{"formula": "low-density amorphous InGaZnO4 (5.53 g/cm³)", "case": "Ga atom (bonded to 4 O; 3.93 Å from the defect) at an O vacancy holding one H (charge -1; as H on metal; the missing O was bonded to 3 In and 1 Zn; nearest metals Zn at 2.1 Å, In at 2.3 Å, In at 2.5 Å, In at 2.5 Å and In at 2.8 Å)", "xc": "DFT-r2SCAN", "remark": "such values missed their lab check; a learned potential made the glass; it may ionize in a larger cell; metals trap two of the electrons, and in HSE06 such forms are almost never as stable as charge +1; the sign means little, as η is near 1", "quadrupole coupling C_Q of ⁷¹Ga [MHz]": -8.7, "field-gradient asymmetry η": 0.94}
{"formula": "α-quartz SiO2", "sg": "P3221, No. 154", "case": "C–Li complex (C_O–Li_i), net spin 1 μB at charge +2 and 2 μB at charge +1, in a metastable form at charge +1", "xc": "HISS", "remark": "one charge is never the lowest (negative U); the pair isn't bound at some charges; this method missed its lab check", "transition level above valence band (+2/+1) [eV]": 4.48, "transition level below conduction band (+2/+1) [eV]": 4.49}
{"formula": "OSG (SiCOH) with one methyl group per three Si atoms (modeled as Si30C10O55H30)", "case": "reaction Si-CH3 + H2S → Si-SH + CH4 of one molecule with one Si-CH3 bond, at one 1.84 Å bond picked for a low transition state, with the attacked Si bonded to 3 O and 1 C, and the leaving C to 3 H and 1 Si at angles of 111°, 111° and 111° to the bond", "xc": "transition-state theory on r²SCAN+rVV10", "remark": "not checked against measurements; the glass is a bond-switching model; no tunnelling or back reaction", "log10 of the prefactor in s⁻¹ (including the zero-point term, 900 °C)": 11.6}
{"formula": "missing oxygen atom with 2 added hydrogen atoms near the interface of o-Hf0.5Zr0.5O2(100) on a-Al2O3", "case": "0.7 Å into the amorphous Al2O3 from interface 1", "xc": "DFT-r2SCAN", "remark": "one site in one model; this method missed its lab check", "O-H bond length (charge state +2) [Å]": 0.973, "harmonic O-H stretch wavenumber (charge state +2) [cm-1]": 3584, "anharmonic O-H stretch wavenumber (charge state +2) [cm-1]": 3379, "harmonic O-D stretch wavenumber (charge state +2) [cm-1]": 2609, "anharmonic O-D stretch wavenumber (charge state +2) [cm-1]": 2500}
{"formula": "polar orthorhombic (Pca21) HfO2 with Ce on 12.5% of the cation sites", "case": "(111) film at +2% biaxial strain, one quasi-random Hf28Ce4O64 cell, uniform polarization reversal with the polar and spacer layers swapping roles", "xc": "r²SCAN+rVV10", "remark": "another path to the same state is lower", "volume per cation site (at the transition state) [Å³]": 36.39, "calculated band gap (at the transition state) [eV]": 2.4}
{"formula": "cubic As1 Ga1", "sg": "F-43m, No. 216", "case": "substitutional Si on the Ga site at a perfect screw dislocation, Burgers vector 1/2⟨110⟩, line along ⟨110⟩, core structure: glide set, reconstructed with a double period, one defect per 16.0 Å of line", "xc": "DFT-r2SCAN", "remark": "this method missed its lab check in Si", "binding energy to the dislocation (positive if they attract, Fermi level 0.14 eV above the valence band) [eV]": 0.20, "binding energy to the dislocation (positive if they attract, Fermi level 0.79 eV above the valence band) [eV]": 0.73}
{"formula": "In–N bond cleavage in InCl2(H2O)-NHIn(OH)2(H2O) (a cluster model of InN) by HF2⁻ in aqueous solution", "case": "3 further explicit waters, etchant at 1 mol/L, a path on which the metal first binds the new group", "xc": "r²SCAN-D4/SMD//B3LYP-D4", "remark": "this method missed its lab check; the metal has fewer neighbors than in many solids, so may react far more easily than its film; the metal may hold too few waters; ωB97M-V's barriers on metals are below measured ones; forms with a further bridge, which can be much lower, were left out", "Gibbs energy barrier at 25 °C (largest rise from the reactants or any minimum reached first, even off the path) [kJ/mol]": 62.5, "log10 of the Eyring rate per bond in s⁻¹ (25 °C, 1 mol/L of etchant)": 1.8}
{"formula": "H3O⁺-promoted acid hydrolysis of the Si-Br bond of the halogen-etched Si model cluster Si(SiH3)3-Br in water", "case": "2 further explicit waters, etchant at 1 mol/L, associative path", "xc": "ωB97M-V/C-PCM//B3LYP-D4", "remark": "this method missed its lab check; in ωB97M-V/SMD it lies below a neighboring minimum, so is no barrier from that side; probably too high, as the hydronium must stay beside the bond", "Gibbs energy of the first transition state relative to the separated reactants (Si-O forms, 25 °C) [kJ/mol]": 65.0}
{"formula": "dissociation of adsorbed MoOCl4 into MoCl4* and O* on Si-terminated MoSi2(112) (tetragonal phase) bearing 6.5 CH3 per nm²", "case": "1.24 nm² cell", "xc": "r²SCAN+rVV10//rev-vdW-DF2", "remark": "the same calculation in rev-vdW-DF2 missed its lab check on clean surfaces' barriers; the surface itself rearranges; the layer rearranges into a higher form than its reference, and a lower one may exist; an adsorbed state may be short-lived; the layer has a lower arrangement that the search missed; the saddle has no imaginary mode on a rigid slab; may include a further rebuilding of the surface", "activation barrier from the adsorbed reactant [eV]": 1.51}
{"formula": "GaF3(01-12) with one added GaF3 unit", "case": "reaction Ga(NMe2)* + 2 F* → GaF2(NMe2)(g) at the added Ga atom (originally bonded to 6 F), 2.01 nm² cell", "xc": "r²SCAN+rVV10", "remark": "not checked against measurements; a state may be metastable", "desorption energy of the etch product [eV]": 3.60}
{"formula": "gaseous PH(OMe)", "case": "name: hydrido(methoxo)phosphorus", "xc": "G0W0@ωB97X-D3(BJ)//ωB97X-D3(BJ)", "remark": "not checked against measurements", "binding energy of occupied level 7 (counted from the highest, with levels of like energy grouped) [eV]": 15.2, "binding energy of occupied level 8 (counted from the highest, with levels of like energy grouped) [eV]": 15.5, "binding energy of occupied level 9 (counted from the highest, with levels of like energy grouped) [eV]": 16.3, "binding energy of occupied level 10 (counted from the highest, with levels of like energy grouped) [eV]": 16.5, "binding energy of occupied level 11 (counted from the highest, with levels of like energy grouped) [eV]": 19.3, "binding energy of occupied level 12 (counted from the highest, with levels of like energy grouped) [eV]": 19.9}
{"formula": "interstitial Mo atom in densified a-SiO2", "case": "charge +1, mean over cells' lowest sites", "xc": "DFT-r2SCAN", "remark": "this method missed its lab check; the glass is a bond-switching model", "distance from Mo to its nearest atom [Å]": 2.08}
{"formula": "α-Al2O3", "sg": "R-3c", "case": "N on O's site next to Y on Al's site, charge 0, spin 1/2, about C1 symmetry, nucleus: Al with 5 O at 1.83 to 1.99 Å and 1 N at 1.92 Å, 1.92 Å from the atom with the most spin", "xc": "DD-PBE0 on HSE06 geometries", "net spin on the atom (in its Voronoi cell) [electrons]": 0.001}
{"formula": "non-crystalline HfO2 carrying 6.7 fluorine atoms per nm² of surface", "case": "O atom (bonded to C, and to Hf of the surface) of intact adsorbed CO2, coverage 0.84 per nm²", "xc": "r²SCAN on r²SCAN+rVV10 geometries", "remark": "one small patch, and a learned potential made the glass; the surface is metastable, as it has a lower form; a bond of the surface opens", "Bader charge of O (ground state) [e]": -1.17, "Bader charge of O (with the core hole, counting its charge) [e]": -0.64, "adsorbate's gain of Bader electrons with the core hole (which overstates the charge transfer)": 0.13}
{"formula": "gaseous Mo(vtms)(CO)5", "case": "name: pentacarbonyl(vinyltrimethylsilane)molybdenum", "xc": "G0W0@ωB97X-D3(BJ)//ωB97X-D3(BJ)", "remark": "not checked against measurements", "binding energy of occupied level 1 (counted from the highest, with levels of like energy grouped) [eV]": 7.7, "binding energy of occupied level 2 (counted from the highest, with levels of like energy grouped) [eV]": 8.0, "binding energy of occupied level 3 (counted from the highest, with levels of like energy grouped) [eV]": 10.5, "binding energy of occupied level 4 (counted from the highest, with levels of like energy grouped) [eV]": 11.1, "binding energy of occupied level 5 (counted from the highest, with levels of like energy grouped) [eV]": 11.4, "binding energy of occupied level 6 (counted from the highest, with levels of like energy grouped) [eV]": 13.6}
{"formula": "4H-SiC", "case": "P–C complex (P_C–C_i), on the hexagonal site of C, net spin 0 μB at charge +1 and 1 μB at charge 0", "xc": "DD-r²SCAN", "remark": "may be a broken-symmetry spin state; it has rearranged away from the named sites; such values missed their lab check", "emission width at 0 K (hole capture at charge 0) [eV]": 0.35}
{"formula": "cubic Al2 Pt1", "sg": "Fm-3m, No. 225", "case": "fluorite-type structure, under a constant hydrostatic pressure of 8 GPa, in tension along [111], other stresses relaxed, stress and strain counted from the hydrostatic state", "xc": "DFT-r2SCAN", "remark": "past the first instability in r2SCAN", "strain enthalpy (at 37.5% tensile strain) [meV/atom]": 525.2}
{"formula": "In-Zn-O in the amorphous phase (In:Zn at. ratio 1:1)", "case": "O atom (bonded to 2 In and 2 Zn; 2.74 Å from the defect) at an O vacancy with one H 2.2 Å away (charge -1; as H on metal; the missing O was bonded to 2 In and 1 Zn; the metals nearest to the vacant site are In at 1.6 Å, In at 1.8 Å, Zn at 2.3 Å, In at 3.2 Å and In at 3.3 Å)", "xc": "DFT-r2SCAN", "remark": "such values missed their lab check; a learned potential made the glass; the structure isn't a minimum in HSE06; it may ionize in a larger cell; metals trap two of the electrons, and in HSE06 such forms are almost never as stable as charge +1", "quadrupole coupling C_Q of ¹⁷O [MHz]": 1.44, "field-gradient asymmetry η": 0.40}
{"formula": "clean h-La2O3(0001) surface", "case": "band of the Si-O stretch of O bonded to three La and Si (mixed with the rock of CH3 bonded to Si; skeletal bend at La bonded to six O; the lower in wavenumber of 2 such; one mode per cell) at the reacting site after the step SiMe3(NMe2) → SiMe3* + NMe2*, 1.2 nm² cell", "xc": "r²SCAN+rVV10", "remark": "such values missed their lab check in r2SCAN+rVV10; the product may have lower forms", "harmonic wavenumber [cm-1]": 803, "harmonic wavenumber with D in place of H [cm-1]": 680}
{"formula": "hexagonal Al1 C1 Ta2", "sg": "P63/mmc, No. 194", "case": "vacancy-mediated Zn diffusion, on Al's site, paired with a vacancy of Al", "xc": "PBEsol on r²SCAN geometries", "remark": "not checked against measurements", "solute-vacancy binding energy (positive if they attract) [eV]": -0.05}
{"formula": "orthorhombic Ni2 Si1", "sg": "Pnma, No. 62", "case": "freestanding (001) thin film (t = 1.05 nm), 18 atomic layers, both faces Ni-terminated and cut 0.64 Å above the next Si layer", "xc": "PBEsol on rescaled r²SCAN geometries", "remark": "this method missed its lab check on elements' work functions", "work function [eV]": 4.74}
{"formula": "aqueous cleavage of the Si-O bond of Si(OH)3-OC(O)CH3 (a cluster model of deposited SiO2) by F⁻", "case": "3 further explicit waters, etchant at 1 mol/L, associative path", "xc": "ωB97M-V/SMD//B3LYP-D4", "remark": "this method missed its lab check", "Gibbs energy of the reactant complex relative to the separated reactants (25 °C) [kJ/mol]": 7.6, "Gibbs energy of the first transition state relative to the separated reactants (Si-F forms, 25 °C) [kJ/mol]": 26.3, "Gibbs energy of the intermediate relative to the separated reactants (adduct, 25 °C) [kJ/mol]": -8.2, "Gibbs energy of the second transition state relative to the separated reactants (Si-O breaks, 25 °C) [kJ/mol]": -3.4, "Gibbs energy of the product complex relative to the separated reactants (25 °C) [kJ/mol]": -20.9}
{"formula": "Ga-Zn-O in the amorphous phase (Ga:Zn at. ratio 1:2)", "case": "O atom (bonded to 4 Zn; 3.00 Å from the defect) at interstitial H (charge -1; as a hydroxyl; nearest metals Zn at 2.2 Å, Zn at 2.4 Å, Zn at 2.4 Å, Zn at 2.5 Å and Zn at 2.6 Å)", "xc": "DFT-r2SCAN", "remark": "not checked against measurements; a learned potential made the glass; metals trap two of the electrons, and in HSE06 such forms are almost never as stable as charge +1; includes a lasting rearrangement of the glass; without the cell's charged background, about 0.2 eV higher per unit of positive charge; with the core hole its sign may differ", "initial-state O 1s binding-energy shift (relative to its element's mean in the defect-free film) [eV]": 0.28, "initial-state O 1s binding-energy shift (relative to the same atom without the defect) [eV]": 0.24}
{"formula": "clean Ru(0001) surface", "case": "band of the skeletal bend at Si bonded to three C and three Ru (mixed with the symmetric Ru-Si stretch of Si bonded to three C and three Ru; Ru-C stretch of CH3 bonded to Ru and Si; one mode per cell) at the reacting site before the step SiMe3* → SiMe2* + Me* (earlier: SiMe3(NMe2) dissociates at its bond to NMe2), 1.0 nm² cell", "xc": "rev-vdW-DF2", "remark": "not checked against measurements", "infrared intensity (per cell, field normal to the surface) [km/mol]": 4.5}